First-principles data

PBEsol gives the Al3 Cu1(111) surface (space group Pm-3m) (6.8 Å slab) a work function of 4.2 eV.
PBE0@PBE predicts that the Ga1 Na1 Se2(101) surface (space group I4/mcm) (7.4 Å slab) has an electron affinity of 2.9 eV.
PBEsol predicts that a neutral vacancy on the magnesium sublattice in Li2 Mg1 Pb1 (space group P6₃/mmc) (24-atom host supercell) (remark: doubtful: the moment doesn't fit the electron count, so bands are partly filled on this k-mesh) has a net spin moment of the cell of 0.603 μB and a largest spin moment on one atom of 0.047 μB.
PET-MAD-S 1.6 (machine-learned potential) gives Ga substituting for Si (site 3 of 4) in Ti8Si7Ge (space group C2/m) (1 in 14) a substitution energy of 0.0 eV.
PBE predicts that a vanadium dopant on a tin site (next to 6 Se) in a sheet of ordered SnSe₁.₅S₀.₅ (substitution level 1/12) has a work function of 6.0 eV.
r2SCAN gives the Cu2 La1 Sn2(100) surface (space group P4/nmm) (4.5 Å slab) a work function of 4.1 eV.
PBE gives the (11-20) surface of Nb2WCN2 (space group P3m1) (7.4 Å film) a density of states within about 0.2 eV of the Fermi level of 0.564 states/eV per atom.
PBE0@PBE gives the (010) surface of GeSiN2O (space group Cc) (11.3 Å film) a calculated band gap of 4.6 eV.